Calculated properties

Ti6Ge5 [Ibam]
functional: r2SCAN+rVV10
bulk modulus: 142 GPa

monoclinic AgSeTe [P2/c, monoclinic]
functional: r2SCAN+rVV10
bulk modulus: 36 GPa